DFT results

rutile GeO2 in P42/mnm, no. 136, pair made of a nitrogen atom occupying an oxygen lattice site and a silicon atom occupying a germanium lattice site, charge 0, spin 1/2, about C2v symmetry, nucleus: Ge with 5 O at 1.88 to 1.92 Å and 1 N at 1.93 Å, 1.93 Å from the atom with the most spin, mean of 2 alike by r²SCAN on HSE06 geometries (remark: the isotropic part lacks core polarization) -> isotropic ⁷³Ge hyperfine coupling a 19.8 MHz, axial ⁷³Ge hyperfine coupling b (A∥ = a + 2b) 0.58 MHz
α-quartz SiO2 in P3221, no. 154, pair made of a germanium atom occupying a silicon lattice site and a sodium interstitial defect, charge 0, spin 1/2, about C1 symmetry, nucleus: Ge with 4 O at 1.82 to 1.91 Å, part of the defect and with the most spin by PBEsol on HSE06 geometries (remark: this charge is never the stable one; the isotropic part lacks core polarization) -> isotropic ⁷³Ge hyperfine coupling a -730 MHz, axial ⁷³Ge hyperfine coupling b (A∥ = a + 2b) -11.7 MHz
Ge, pair made of substitutional nitrogen and a lattice vacancy, at the measured lattice, charge -2, spin 1/2, about Cs symmetry, nucleus: Ge with 4 Ge at 2.46 to 2.53 Å, 2.53 Å from the atom with the most spin, mean of 2 alike by HSE (remark: probably depends on the cell's size; sensitive to the k-mesh; the isotropic part lacks core polarization) -> isotropic ⁷³Ge hyperfine coupling a -30.1 MHz, axial ⁷³Ge hyperfine coupling b (A∥ = a + 2b) -3.63 MHz
zinc-blende SiGe in F-43m, no. 216, pair made of a boron atom occupying a silicon lattice site and a fluorine interstitial defect, an ordered alloy, charge -1, spin 1/2, about C3v symmetry, nucleus: Ge with 1 F at 2.20 Å and 3 Si at 2.36 Å, with the most spin by r²SCAN on HSE06 geometries (remark: this charge is never the stable one; probably depends on the cell's size; the isotropic part lacks core polarization) -> isotropic ⁷³Ge hyperfine coupling a -53.7 MHz, axial ⁷³Ge hyperfine coupling b (A∥ = a + 2b) -15.2 MHz
AlN, pair made of a germanium atom occupying an aluminum lattice site and a scandium atom occupying an aluminum lattice site, charge 0, spin 1/2, about C1 symmetry, nucleus: Ge with 4 N at 1.89 to 1.97 Å, part of the defect and with the most spin by HSE (remark: this charge is never the stable one; the isotropic part lacks core polarization) -> isotropic ⁷³Ge hyperfine coupling a -151 MHz, axial ⁷³Ge hyperfine coupling b (A∥ = a + 2b) -9.93 MHz
bixbyite Y2O3, pair made of a calcium atom occupying an yttrium lattice site and a germanium atom occupying an yttrium lattice site, charge +1, spin 1/2, on the Y site with 6 O at a mean 2.28 Å and the Y site with 6 O at a mean 2.28 Å, about C1 symmetry, nucleus: Ge with 4 O at 1.79 to 1.82 Å, part of the defect, 2.93 Å from the atom with the most spin by r²SCAN on HSE06 geometries (remark: the isotropic part lacks core polarization) -> isotropic ⁷³Ge hyperfine coupling a 1.31 MHz, axial ⁷³Ge hyperfine coupling b (A∥ = a + 2b) 0.05 MHz